With rev-vdW-DF2, we obtain for the reaction Ta((CH3)3CN)(N(CH3)2)3* → Ta(CH3C(CH2)(CH3)N)(N(CH3)2)3* + H* on N-terminated ε-TaN(10-11) (remark: this method puts whole depositions too far uphill) a reaction energy at infinite separation of the adsorbed species of -0.73 eV.
Calculations on MoF6_ads → MoF5_ads + F_ads on silicon-terminated Mo5Si3(110) with r²SCAN+rVV10//rev-vdW-DF2 (remark: this method puts whole depositions too far uphill) yield a reaction energy at infinite separation of the adsorbed species of -1.17 eV.
With optB88-vdW//rev-vdW-DF2, we obtain for *Al(CH3)ClF → *Al(CH3)F + *Cl on the Al/Ru-terminated RuAl(110) facet (remark: this method puts whole depositions too far uphill) a reaction energy at infinite separation of the adsorbed species of 0.14 eV.
With optB88-vdW//rev-vdW-DF2, we obtain for CF_ad → Cad + F_ad on the (100) surface of Ir (remark: not checked against measurements) a reaction energy at infinite separation of the adsorbed species of -0.03 eV.
Calculations on the ligand transfer F* + TiCl4 → Cl* + TiFCl3, which hands Cl to a top Zr atom (originally bonded to 6 F; already with 2 Cl in place of as many F) on ZrF4 (β polymorph), (100) surface (lateral cell area of 1.54 nm²) with rev-vdW-DF2//r²SCAN+rVV10 (remark: not checked against measurements; other bonds change too) yield a reaction energy at infinite separation of both reactants and products of 0.20 eV, a final-state energy before desorption, relative to the separated reactants of -0.63 eV and an energy of the desorbed gaseous product relative to its adsorbed state of 0.83 eV.
Calculations on the reaction Si2H6* → 2 SiH3* on Si-terminated C54-TiSi2(111) precovered with 5.9 I per nm² (simulation cell of 1.36 nm² in the surface plane) with r²SCAN+rVV10//rev-vdW-DF2 (remark: not checked against measurements; the surface itself rearranges; the layer has a lower arrangement that the search missed) yield a reaction energy at infinite separation of the adsorbed species of -0.48 eV.
With RPBE//r²SCAN+rVV10, we obtain for the etch step *RuF3 + *F → RuF4(g) (the Ru is an adatom, and takes F from the terrace) on Ru(10-10) with 1.1 F per nm² on its terrace (0.92 nm² cell) (remark: not checked against measurements; its electronic state is in doubt; r2SCAN+rVV10's magnetism here may be an artefact; the initial surface has a lower form) a surface reaction energy before product desorption of -0.17 eV and a ΔE_rxn with the product adsorbed in its lowest-energy form found of -0.30 eV.
With rev-vdW-DF2//r²SCAN+rVV10, we obtain for the etch step (*Ge)(*GeF)2GeF + F(g) → (*GeF)2GeF2 + *Ge• (F• breaking the Ge-Ge back bond) on Ge(110), with one F on each top Ge atom (1.36 nm² cell) (remark: not checked against measurements) a reaction energy relative to the separated reactants of -3.26 eV.
With RPBE//r²SCAN+rVV10, we obtain for the reaction C5H5* → C5H4* + H* (ligand's decomposition on a metal; following CpH → C5H5* + H) on unpassivated Pt(111) surface (1.07 nm² slab cell) (remark: not checked against measurements; its electronic state is in doubt) a reaction energy (negative = exothermic) of 0.86 eV and a ΔEr to the product at the lowest-energy site found of 0.68 eV.
Calculations on the reaction Cu(CF3C(O)CC(CF3)O)(vtms)* → Cu(vtms)* + CF3C(O)CC(CF3)O* on Al/Cu-terminated θ-CuAl2(101) (vtms: vinyltrimethylsilane, SiC5H12) with optB88-vdW//rev-vdW-DF2 (remark: this method puts whole depositions too far uphill; a bond is so stretched that an adsorbate may be little more than its pieces) yield a reaction energy at infinite separation of the adsorbed species of -0.64 eV.
Calculations on the reaction Ni(dmap)* → Ni* + dmap* on Ni/Si-terminated NiSi(010) (axes b < a < c) (dmap: 1-dimethylamino-2-propoxide) with r²SCAN+rVV10//rev-vdW-DF2 (remark: this method puts whole depositions too far uphill) yield a reaction energy at infinite separation of the adsorbed species of 0.21 eV.
Calculations on NHNH* → NHN* + H* on Rh(100) with r²SCAN+rVV10//rev-vdW-DF2 (remark: not checked against measurements) yield a reaction energy at infinite separation of the adsorbed species of 0.07 eV.
Calculations on the reaction O-H* + AlMe2Cl → O-AlMeCl* + CH4 (first ligand exchange) on amorphous HfO2 with a surface OH density of 6.7 nm⁻² (periodic cell with a 1.19 nm² cross section) with RPBE//r²SCAN+rVV10 (remark: not checked against measurements; one patch of a glass that a learned potential made; other bonds change too) yield an energy of reaction ΔEr (reactants and products both separated) of -2.45 eV, a reaction energy ΔE from non-interacting reactants to adsorbed products, desorption not included of -2.37 eV and an energy change on desorption of the product molecule (adsorbed → gas) of -0.08 eV.
With rev-vdW-DF2, we obtain for *CH3O → *HCHO + *H on the Si/Ti-terminated Ti5Si3(0001) facet (remark: not checked against measurements; the program warned about an electronic state) a reaction energy at infinite separation of the adsorbed species of -0.69 eV.
With r²SCAN+rVV10//rev-vdW-DF2, we obtain for the reaction HfHCpCl* → HfCpCl* + H* on Hf/N-terminated HfN(100) (remark: this method puts whole depositions too far uphill) a reaction energy at infinite separation of the adsorbed species of 0.52 eV.
With rev-vdW-DF2, we obtain for cleavage of SiH4* into SiH3* and H* on CsCl-structured RuSi(110) with Ru/Si termination and 14.4 preadsorbed Si per nm² (simulation cell of 0.97 nm² in the surface plane) (remark: not checked against measurements; the surface itself rearranges) a reaction energy at infinite separation of the adsorbed species of -0.46 eV.
With RPBE//rev-vdW-DF2, we obtain for the reaction Al(C2H5)(Cp)* → Al(Cp)* + C2H5* on Al-terminated Ni2Al3(10-11) (remark: this method puts whole depositions too far uphill; an adsorbate's ring lies on the surface, and has nearly left its metal) a reaction energy at infinite separation of the adsorbed species of -0.62 eV.
Calculations on the etch step (*N)(*O)2Si(NH2) + H2O(g) → (*O)2Si(NH2)(OH) + *NH (H2O breaking the Si-N back bond) on amorphous Si2N2O surface with 1.7 NH2/nm², 3.4 OH/nm² and 3.4 NH/nm² (1.18 nm² slab cell, reaction at the Si with starting bonds of 1.63 and 1.64 Å to O and 1.71 and 1.72 Å to N, of which the 1.72 Å one is cleaved) with rev-vdW-DF2//r²SCAN+rVV10 (remark: not checked against measurements; its edge-sharing tetrahedra may be unusually reactive; one patch of a glass that a learned potential made; one site of one small amorphous model; the surface is metastable, as it has a lower form) yield a product energy relative to the separated reactants of 0.06 eV.
Calculations on the reaction Si-C + HBr → Si-Br + H-C of one molecule with one Si-C bond in hydrogenated amorphous SiC with 42 atomic percent hydrogen (simulated as Si40C44H60) (site-averaged over 3 representative bonds) with r²SCAN on r²SCAN+rVV10 geometries (remark: the same calculation in r2SCAN+rVV10 missed its lab check on reaction energies; the glass is a bond-switching model; many such bonds gave no path) yield a ΔrE relative to the infinitely separated molecule and glass, negative if exoergic of 1.66 eV.
With r²SCAN+rVV10, we obtain for the ligand transfer F* + SiBr4 → Br* + SiFBr3, which hands Br to a top Hf atom (originally bonded to 6 F) on HfF4(100) surface (lateral cell area of 1.52 nm²) (remark: not checked against measurements; the product has a lower form) a reaction energy at infinite separation of both reactants and products of 0.06 eV and an energy of the desorbed gaseous product relative to its adsorbed state of 0.82 eV.
With optB88-vdW//rev-vdW-DF2, we obtain for SiBr2_ad → SiBr_ad + Br_ad on the (010) facet of ScSi terminated by both Sc and Si (axis lengths c < a < b) (remark: not checked against measurements; an adsorbate has partly split) a reaction energy at infinite separation of the adsorbed species of -1.33 eV.
With HSE06-D3(BJ)//r²SCAN+rVV10, we obtain for the reaction H* + H* → H2(g) (recombinative desorption) at two bonded surface atoms (Ga-H and Sb-H) on otherwise clean GaAs(110) surface (1.35 nm² slab cell) (remark: not checked against measurements) a reaction energy with products at infinite separation of -0.05 eV, a ΔE_rxn (adsorbed products, before desorption) of -0.17 eV and an energy needed to release the adsorbed product into the gas phase of 0.11 eV.
Calculations on the reaction NH2* → NH* + H* on Al-terminated D023-ZrAl3(110) with r²SCAN+rVV10//rev-vdW-DF2 (remark: not checked against measurements) yield a reaction energy at infinite separation of the adsorbed species of 0.23 eV.
Calculations on MoO(CH2CHCH2)* → MoO* + CH2CHCH2* on Mo(111) with RPBE//rev-vdW-DF2 (remark: this method puts whole depositions too far uphill) yield a reaction energy at infinite separation of the adsorbed species of -0.02 eV.
With rev-vdW-DF2, we obtain for the reaction CoH(PF3)4* → CoH(PF3)3* + PF3* on Co/Si-terminated CoSi(100) precovered with 15.4 Si per nm² (1.56 nm² cell) (remark: this method puts whole depositions too far uphill; the layer is metastable) a reaction energy at infinite separation of the adsorbed species of -0.60 eV.
Calculations on the reaction Si-O + H2 → Si-H + H-O of one molecule with one Si-O bond in amorphous SiO_x (x = 1.5) in a supercell of composition Si44O66 (one site chosen for a low TS energy: bond length 1.66 Å, Si under attack bound to 2 O and 2 Si, departing O bound to 2 Si, ∠Si–O–Si = 147°) with rev-vdW-DF2 on r²SCAN+rVV10 geometries (remark: the same calculation in r2SCAN+rVV10 missed its lab check on reaction energies; the glass is a bond-switching model) yield a ΔrE relative to the infinitely separated molecule and glass, negative if exoergic of 1.04 eV.
Calculations on Me-amd* + HCOOH* → HMe-amd* + HCOO* on the Co(0001) surface (HMe-amd: N,N'-dimethylacetamidine, Me-amd: N,N'-dimethylacetamidinate) with RPBE//rev-vdW-DF2 (remark: not checked against measurements) yield a reaction energy at infinite separation of the adsorbed species of -0.06 eV.
With HSE06-D3(BJ)//r²SCAN+rVV10, we obtain for the reaction In (adatom) + Si (top layer) → In (top layer) + Si (adatom) (an adatom's exchange into the top layer) on clean Si(001)-2×1, strained by +3.0% in its plane (2.51 nm² cell) (remark: not checked against measurements; a bare dimer is flat rather than buckled in some state; its electronic state is in doubt; on this stretched face a flat dimer may be lower) a reaction energy (negative = exothermic) of 0.81 eV and a ΔEr to the product at the lowest-energy site found of 0.56 eV.
With r²SCAN+rVV10, we obtain for the etch step *TiF2 + *F → TiF3(g) (the Ti is an adatom, and takes F from the terrace) on Ti(0001) with 7.6 F per nm² on its terrace (1.19 nm² cell) (remark: not checked against measurements; r2SCAN+rVV10's magnetism here may be an artefact; the open-shell product is less sure) an overall reaction energy to the desorbed products of 4.48 eV and an energy of the desorbed gaseous product relative to its adsorbed state of 3.78 eV.
With PBE0-D3(BJ) on r²SCAN+rVV10 geometries, we obtain for the reaction Zr-O + H2 → Zr-H + H-O of one molecule with one Zr-O bond in amorphous Zr2Al2O7 (mean over 3 typical bonds) (remark: the same calculation in r2SCAN+rVV10 missed its lab check on reaction energies; a learned potential made the glass; the search is unsure in glasses with a metal; at some sites the attacked bond doesn't fully break) a ΔrE relative to the infinitely separated molecule and glass, negative if exoergic of 1.61 eV.
Calculations on the reaction Si-O + H2S → Si-SH + H-O of one molecule with one Si-O bond in amorphous SiO2 with one OH group to six Si (modelled as Si36O75H6) (mean over 3 typical bonds) with r²SCAN+rVV10 (remark: this method missed its lab check on reaction energies; the glass is a bond-switching model; at some sites the attacked bond doesn't fully break) yield a ΔrE relative to the infinitely separated molecule and glass, negative if exoergic of 1.50 eV.
Calculations on the reaction O-H* + AlCl3 → O-AlCl2* + HCl (first ligand exchange) on hydroxylated m-ZrO2(-111) with 2.3 terminal OH, 2.3 bridging OH and 2.3 H2O per nm² (periodic cell with a 1.33 nm² cross section) with r²SCAN+rVV10 (remark: not checked against measurements; other bonds change too) yield an energy of reaction ΔEr (reactants and products both separated) of -2.10 eV, a reaction energy ΔE from non-interacting reactants to adsorbed products, desorption not included of -2.77 eV and an energy change on desorption of the product molecule (adsorbed → gas) of 0.67 eV.